Calculated properties

Formula & Space group & Functional & Energy per atom referenced to the I4/mmm atomic arrangement [meV/atom] \\
\hline
orthorhombic Zr₂Ag & Cmcm, orthorhombic & PET-OMAD-S (machine-learned potential) & 91.04 \\